HISS + transition-state theory with a kT/h prefactor run on Si3≡Si• dangling bond near the SiO2/Si(001) interface, model 3, 0.8 Å into the Si from interface 2, total charge 0, reaction: Si• + HF → Si-F + H (remark: one path at one site in one model; the released atom ends up bonded, not free; not checked against measurements) finished: log10 of the zero-point-energy-corrected forward reaction frequency in Hz (s⁻¹) at 125 °C = -0.7, log10 of the zero-point-energy-corrected forward reaction frequency in Hz (s⁻¹) at 400 °C = 5.1
RPBE + transition-state theory with a kT/h prefactor run on a regular Si-O bond near the interface of SiO2 on the polar faces of 4H-SiC (model 3), 0.2 Å into the amorphous SiO2 from interface 1, the Si face, (0001), of 4H-SiC against SiO2, total charge 0, reaction: Si-O + H2 → Si-H + H-O (remark: one path at one site in one model; not checked against measurements) finished: log10 of the zero-point-energy-corrected forward reaction frequency in Hz (s⁻¹) at 125 °C = -12.0, log10 of the zero-point-energy-corrected forward reaction frequency in Hz (s⁻¹) at 400 °C = -1.6, log10 k_r (s⁻¹, ZPE-corrected, T = 125 °C) = -9.4, log10 k_r (s⁻¹, ZPE-corrected, T = 400 °C) = -0.1
HISS + transition-state theory with a kT/h prefactor run on a Ge dangling bond (backed by three O) near the interface of GeO2 on Ge(001), 3.7 Å into the amorphous GeO2 from interface 2, total charge 0, reaction: Ge-H + NH3 → Ge-NH2 + H2 (remark: one path at one site in one model; the bonds that change differ from those named; not checked against measurements) finished: log10 of the zero-point-energy-corrected forward reaction frequency in Hz (s⁻¹) at 125 °C = -2.8, log10 of the zero-point-energy-corrected forward reaction frequency in Hz (s⁻¹) at 400 °C = 3.8
r2SCAN + transition-state theory with a kT/h prefactor run on a Si dangling bond (backed by two Si and one O) near the interface of HfSiO4 on Si(001), 0.7 Å into the Si from interface 1, the upper (001) face of Si against HfSiO4, total charge -1, reaction: Si-H + H in a bond of the channel → bare Si + H2 (remark: one path at one site in one model; the bonds that change differ from those named; the H2 is bound to the site; the reactants have a lower arrangement; the same calculation in HSE06 missed its lab check) finished: log10 of the zero-point-energy-corrected forward reaction frequency in Hz (s⁻¹) at 125 °C = 3.8, log10 of the zero-point-energy-corrected forward reaction frequency in Hz (s⁻¹) at 400 °C = 7.8